Computed values

According to LAK with a full core hole on r²SCAN geometries, an O atom (neighbours Ga at 1.81 Å (which has 4 O), Ga at 1.83 Å (4 O), In at 2.19 Å (6 O); 1.63 Å from the defect) at an O vacancy (charge +2; the missing O was bonded to 1 In and 3 Ga; nearest metals In at 2.0 Å, Ga at 2.3 Å, Ga at 2.5 Å, Ga at 2.6 Å and Ga at 2.9 Å) in amorphous In-Ga oxide (In:Ga = 1:1) (remark: such values missed their lab check; a learned potential made the glass) has a shift of the onset of the O K-edge absorption (relative to the same atom without the defect) of 0.04 eV and a shift of the centroid of the O K-edge absorption (relative to the same atom without the defect) of 0.59 eV.
At the LAK with a full core hole on r²SCAN geometries level, an O atom (neighbours Ga at 1.87 Å (which has 4 O), Ga at 2.04 Å (5 O), Zn at 2.24 Å (5 O), In at 2.25 Å (6 O), Zn at 2.48 Å (3 O); 3.72 Å from the defect) at an O vacancy (charge 0; the missing O was bonded to 1 In and 2 Zn; nearest metals Zn at 1.4 Å, In at 1.7 Å, Zn at 1.8 Å, In at 3.2 Å and Zn at 3.5 Å) in a-InGaZnO4 cooled at a rate of 270 × 10¹² K/s (remark: such values missed their lab check; a learned potential made the glass; the structure isn't a minimum in HSE06) shows a shift of the onset of the O K-edge absorption (relative to the same atom without the defect) of -0.20 eV and a shift of the centroid of the O K-edge absorption (relative to the same atom without the defect) of 0.00 eV.
At the LAK with a full core hole on r²SCAN geometries level, an O atom (of a hydroxyl; neighbours In at 2.20 Å (which has 5 O), In at 2.21 Å (6 O), In at 2.38 Å (6 O); H at 1.009 Å; 1.01 Å from the defect) at interstitial H (charge +1; as a hydroxyl; nearest metals In at 2.6 Å, In at 2.6 Å, In at 2.8 Å, In at 2.9 Å and In at 3.1 Å) in amorphous In-Ga-Zn oxide (In:Ga:Zn = 3:1:1) (remark: such values missed their lab check; a learned potential made the glass) shows a shift of the onset of the O K-edge absorption (relative to the same atom without the defect) of 2.07 eV and a shift of the centroid of the O K-edge absorption (relative to the same atom without the defect) of 1.30 eV.
At the LAK with a full core hole on r²SCAN geometries level, an O atom (of a hydroxyl; neighbours Zn at 2.00 Å (which has 4 O), In at 2.13 Å (6 O), In at 2.22 Å (6 O); H at 1.026 Å; 1.03 Å from the defect) at interstitial H (charge +1; as a hydroxyl; nearest metals Zn at 2.2 Å, Zn at 2.6 Å, In at 2.6 Å, In at 2.7 Å and In at 2.8 Å) in amorphous oxide with a metal composition of In:Ga:Zn = 4:2:3 (remark: such values missed their lab check; a learned potential made the glass) shows a shift of the onset of the O K-edge absorption (relative to the same atom without the defect) of 2.05 eV and a shift of the centroid of the O K-edge absorption (relative to the same atom without the defect) of 1.33 eV.
At the LAK with a full core hole on r²SCAN geometries level, an O atom (neighbours In at 2.13 Å (which has 6 O), In at 2.15 Å (6 O), In at 2.16 Å (6 O), Zn at 2.28 Å (3 O); 3.62 Å from the defect) at an O vacancy (charge 0; the missing O was bonded to 1 In and 3 Zn; nearest metals Zn at 1.7 Å, Zn at 1.9 Å, In at 2.2 Å, Zn at 2.4 Å and Zn at 3.1 Å) in amorphous ternary oxide containing indium and zinc in a mole ratio of 1 to 3 (remark: such values missed their lab check; a learned potential made the glass; it may ionize in a larger cell) shows a shift of the onset of the O K-edge absorption (relative to the same atom without the defect) of -0.38 eV and a shift of the centroid of the O K-edge absorption (relative to the same atom without the defect) of -0.14 eV.
According to LAK with a full core hole on r²SCAN geometries, an O atom (of a hydroxyl; neighbours Zn at 2.03 Å (which has 4 O), Zn at 2.08 Å (4 O), In at 2.28 Å (6 O); H at 0.996 Å; 1.0 Å from the defect) at interstitial H (charge +1; as a hydroxyl; nearest metals Zn at 2.3 Å, Zn at 2.6 Å, In at 2.6 Å, In at 2.6 Å and Ga at 2.8 Å) in amorphous oxide with a metal composition of In:Ga:Zn = 5:1:3 (remark: such values missed their lab check; a learned potential made the glass) has a shift of the onset of the O K-edge absorption (relative to the same atom without the defect) of 2.38 eV and a shift of the centroid of the O K-edge absorption (relative to the same atom without the defect) of 1.19 eV.
At the r²SCAN with a full core hole level, an O atom (neighbours Ga at 1.87 Å (which has 5 O), In at 2.08 Å (6 O), In at 2.14 Å (5 O); 2.56 Å from the defect) at an O vacancy (charge 0; the missing O was bonded to 3 In and 1 Zn; nearest metals In at 1.7 Å, In at 2.1 Å, Zn at 2.3 Å, In at 2.4 Å and Zn at 3.3 Å) in amorphous oxide with a metal composition of In:Ga:Zn = 4:1:1 (remark: such values missed their lab check; a learned potential made the glass; it may ionize in a larger cell) shows a shift of the onset of the O K-edge absorption (relative to the same atom without the defect) of -0.13 eV and a shift of the centroid of the O K-edge absorption (relative to the same atom without the defect) of 0.09 eV.
According to LAK with a full core hole on r²SCAN geometries, an O atom (of a hydroxyl; neighbours In at 2.20 Å (which has 6 O), In at 2.27 Å (6 O), In at 2.37 Å (5 O); H at 0.977 Å; 0.98 Å from the defect) at interstitial H (charge +1; as a hydroxyl; nearest metals In at 2.5 Å, In at 2.7 Å, In at 2.7 Å, In at 2.9 Å and In at 3.2 Å) in amorphous ternary oxide containing indium and gallium in a mole ratio of 3 to 1 (remark: such values missed their lab check; a learned potential made the glass) has a shift of the onset of the O K-edge absorption (relative to the same atom without the defect) of 2.40 eV and a shift of the centroid of the O K-edge absorption (relative to the same atom without the defect) of 1.04 eV.